Calculated properties

Crystal	Symmetry	Case	Functional	Result
MnPt3Se8	R-3m, no. 166	T = 600 K	r²SCAN+rVV10	a-axis lattice thermal conductivity of a single 100 nm grain 9.2 W/m-K; lattice thermal conductivity along the b axis within a single 100 nm grain 9.2 W/m-K; grain-interior phonon thermal conductivity parallel to c at 100 nm grain size 0.61 W/m-K
Cs2PdI2Cl4	I4/mmm	-	HSE06+SOC	Seebeck coefficient S of the undoped material at 900 K -633 uV/K
SrYAl3O7	Cmm2, no. 35	electron transport	r²SCAN+SOC	thermoelectric power (TEP) at 300 K with doping of 1e+18 per cubic centimetre -397 uV/K; thermoelectric power (TEP) at 300 K with doping of 1e+19 per cubic centimetre -207 uV/K; thermoelectric power (TEP) at 300 K with doping of 1e+20 per cubic centimetre -66 uV/K
BaLa2O4	Cmcm, no. 63	hole transport	HSE06+SOC	thermoelectric power (TEP) at 900 K with doping of 1e+18 per cubic centimetre 820 uV/K; thermoelectric power (TEP) at 900 K with doping of 1e+19 per cubic centimetre 622 uV/K; thermoelectric power (TEP) at 900 K with doping of 1e+20 per cubic centimetre 423 uV/K; thermoelectric power (TEP) at 900 K with doping of 1e+21 per cubic centimetre 225 uV/K